{"formula": "ferroelectric lithium tantalate", "sg": "No. 161", "case": "erbium-on-tantalum substitution", "xc": "DD-RSH-CAM", "remark": "a further charge may be stable", "highest stable charge [e]": 4, "lowest stable charge [e]": -2}
{"formula": "low-density amorphous InGaZnO4 (4.75 g/cm³)", "case": "In atom (bonded to 5 O; 3.85 Å from the defect) at an O vacancy with one H 4.1 Å away (charge +1; as H on metal; the missing O was bonded to 2 Ga and 1 Zn; the metals nearest to the vacant site are Zn at 2.0 Å, Ga at 2.5 Å, Ga at 3.3 Å, In at 3.6 Å and In at 3.7 Å)", "xc": "HSE06 on r²SCAN geometries", "remark": "such values missed their lab check, which had only other elements; a learned potential made the glass; includes a lasting rearrangement of the glass", "quadrupole coupling C_Q of ¹¹⁵In [MHz]": 224}
{"formula": "non-defect Si-O bond near the interface of a-SiO2 covered by a-Al2O3", "case": "0.4 Å into the amorphous Al2O3 from interface 1, total charge 0, reaction: Si-O + HF → Si-F + H-O", "xc": "r²SCAN+rVV10 + transition-state theory with a kT/h prefactor", "remark": "one path at one site in one model; an end point may not be fully relaxed; not checked against measurements", "log10 of the zero-point-corrected forward rate per second (at 125 °C)": -12.2, "log10 of the zero-point-corrected forward rate per second (at 400 °C)": -1.7, "log10 of the zero-point-corrected reverse rate per second (at 125 °C)": 3.1, "log10 of the zero-point-corrected reverse rate per second (at 400 °C)": 7.3}
{"formula": "polar orthorhombic (Pca21) Hf0.5Zr0.5O2 with Ga on 3.12% of the cation sites and P on 3.12% of the cation sites", "case": "stress-free, one quasi-random Hf15Zr15GaPO64 cell, single domain, axis 1 the long one and 3 along the polarization as counted from fluorite", "xc": "r²SCAN+rVV10", "remark": "not checked against measurements", "piezoelectric constant d33 [pm/V]": -1.8, "piezoelectric constant d31 [pm/V]": -4.7, "piezoelectric constant d32 [pm/V]": -2.9, "piezoelectric constant d15 [pm/V]": -3.4, "piezoelectric constant d24 [pm/V]": 8.8, "piezoelectric constant d33,f of a clamped film (along c) [pm/V]": -4.18}
{"formula": "amorphous oxide of Ga and Zn in the atomic ratio 5:1", "case": "Zn atom (bonded to 5 O; 2.37 Å from the defect) at interstitial H (charge +1; as a hydroxyl; nearest metals Ga at 2.3 Å, Zn at 2.4 Å, Zn at 2.8 Å, Ga at 3.0 Å and Ga at 3.3 Å)", "xc": "HSE06 on r²SCAN geometries", "remark": "such values missed their lab check; a learned potential made the glass", "quadrupole coupling C_Q of ⁶⁷Zn [MHz]": -6.9}
{"formula": "the reaction H2O* → OH* + H* on Ru(0001) precovered with 1.3 cod per nm²", "case": "1.59 nm² cell, cod: 1,5-cyclooctadiene", "xc": "harmonic transition-state theory on r²SCAN+rVV10//rev-vdW-DF2", "remark": "the same calculation in rev-vdW-DF2 missed its lab check on clean surfaces' barriers; any barrier to entering the layer is left out", "log10 of the reaction probability per collision from the gas (300 °C, if the layer doesn't block it)": -2.2}
{"formula": "hydroxylated h-La2O3(0001) with 10.0 OH nm⁻²", "case": "F atom (in F5W; bonded to W; F-W 1.87 Å) of the adsorbed product of the step O-H* + WF6 → O-WF5* + HF, coverage 0.83 × 10¹⁴ cm⁻²", "xc": "r²SCAN on r²SCAN+rVV10 geometries", "remark": "one of several forms of this termination; the surface is metastable, as it has a lower form; the product may have lower forms", "Bader charge of F (ground state) [e]": -0.62}
{"formula": "monoclinic gallium(III) oxide", "case": "zinc-on-gallium substitution adjacent to an aluminum-on-gallium substitution, charge +1, spin 1, on the Ga site with 4 O at a mean 1.84 Å and the Ga site with 6 O at a mean 2.00 Å, about C1 symmetry, nucleus: Ga with 4 O at 1.82 to 1.92 Å, 1.92 Å from the atom with the most spin", "xc": "r²SCAN on HSE06 geometries", "remark": "the isotropic part lacks core polarization; in a test radical the isotropic part was over 25% off the all-electron value", "isotropic ⁶⁹Ga hyperfine coupling a [MHz]": -31.8, "axial ⁶⁹Ga hyperfine coupling b (A∥ = a + 2b) [MHz]": -0.62}